formula & space group & case & method & result \\
\hline
marcasite-type OsTe$_{2}$ & - & - & DFT-r2SCAN & direction-averaged phonon thermal conductivity of the isotopically pure crystal at 300 K from the Boltzmann transport equation with r2SCAN 33.67 W/m-K; 4ph scattering rate Γ$_{4ph}$ normalised by the total rate for heat-carrying modes at 300 K (BTE with r2SCAN force constants) 5 % \\
monoclinic BeMgB$_{2}$O$_{5}$ & P2$_{1}$/c, No. 14 & temperature: 300 & DFT-r2SCAN & direction-averaged phonon thermal conductivity of the isotopically pure crystal at 300 K from the Boltzmann transport equation with r2SCAN 9.41 W/m-K; 4ph scattering rate Γ$_{4ph}$ normalised by the total rate for heat-carrying modes at 300 K (BTE with r2SCAN force constants) 9 %; MFP below which phonons contribute 50% of κ$_{lat}$ at 300 K (r²SCAN, BTE) 33.6 nm \\
Li2CdGeO4 & Pmn21 & - & DFT-r2SCAN & direction-averaged phonon thermal conductivity of the isotopically pure crystal at 300 K from the Boltzmann transport equation with r2SCAN 7.23 W/m-K; 4ph scattering rate Γ$_{4ph}$ normalised by the total rate for heat-carrying modes at 300 K (BTE with r2SCAN force constants) 6 % \\
LuBi2O4I & P4/mmm & - & DFT-r2SCAN & direction-averaged phonon thermal conductivity of the isotopically pure crystal at 300 K from the Boltzmann transport equation with r2SCAN 4.80 W/m-K; 4ph scattering rate Γ$_{4ph}$ normalised by the total rate for heat-carrying modes at 300 K (BTE with r2SCAN force constants) 11 % \\
orthorhombic lithium vanadium oxide Li$_{3}$VO$_{4}$ & Pmn2$_{1}$, No. 31 & - & DFT-r2SCAN & direction-averaged phonon thermal conductivity of the isotopically pure crystal at 300 K from the Boltzmann transport equation with r2SCAN 16.57 W/m-K; 4ph scattering rate Γ$_{4ph}$ normalised by the total rate for heat-carrying modes at 300 K (BTE with r2SCAN force constants) 7 % \\
PtGa4Ge3Te6 & P-3m1 & temperature: 300 & r²SCAN+rVV10 & direction-averaged phonon thermal conductivity of the isotopically pure crystal at 300 K from the Boltzmann transport equation with r2SCAN 11.88 W/m-K; 4ph scattering rate Γ$_{4ph}$ normalised by the total rate for heat-carrying modes at 300 K (BTE with r2SCAN force constants) 8 %; MFP below which phonons contribute 50% of κ$_{lat}$ at 300 K (r²SCAN, BTE) 71.7 nm \\
alpha-Rh$_{2}$O$_{3}$ & - & - & DFT-r2SCAN & direction-averaged phonon thermal conductivity of the isotopically pure crystal at 300 K from the Boltzmann transport equation with r2SCAN 66.63 W/m-K; 4ph scattering rate Γ$_{4ph}$ normalised by the total rate for heat-carrying modes at 300 K (BTE with r2SCAN force constants) 2 % \\
Hg2GeS4 & I-42m & - & DFT-r2SCAN & direction-averaged phonon thermal conductivity of the isotopically pure crystal at 300 K from the Boltzmann transport equation with r2SCAN 0.58 W/m-K; 4ph scattering rate Γ$_{4ph}$ normalised by the total rate for heat-carrying modes at 300 K (BTE with r2SCAN force constants) 36 % \\
tetragonal AgO & - & - & DFT-r2SCAN & direction-averaged phonon thermal conductivity of the isotopically pure crystal at 300 K from the Boltzmann transport equation with r2SCAN 3.44 W/m-K; 4ph scattering rate Γ$_{4ph}$ normalised by the total rate for heat-carrying modes at 300 K (BTE with r2SCAN force constants) 13 % \\
orthorhombic barium palladium oxide BaPdO$_{2}$ & Cmcm, No. 63 & - & DFT-r2SCAN & direction-averaged phonon thermal conductivity of the isotopically pure crystal at 300 K from the Boltzmann transport equation with r2SCAN 7.25 W/m-K; 4ph scattering rate Γ$_{4ph}$ normalised by the total rate for heat-carrying modes at 300 K (BTE with r2SCAN force constants) 6 % \\
PbCl2-type ThS2 & Pnma & - & DFT-r2SCAN & direction-averaged phonon thermal conductivity of the isotopically pure crystal at 300 K from the Boltzmann transport equation with r2SCAN 2.55 W/m-K; 4ph scattering rate Γ$_{4ph}$ normalised by the total rate for heat-carrying modes at 300 K (BTE with r2SCAN force constants) 11 % \\
tetragonal beryllium palladium sulfide BePdS$_{2}$ & P$\bar{4}$m2, No. 115 & - & DFT-r2SCAN & direction-averaged phonon thermal conductivity of the isotopically pure crystal at 300 K from the Boltzmann transport equation with r2SCAN 33.53 W/m-K; 4ph scattering rate Γ$_{4ph}$ normalised by the total rate for heat-carrying modes at 300 K (BTE with r2SCAN force constants) 7 % \\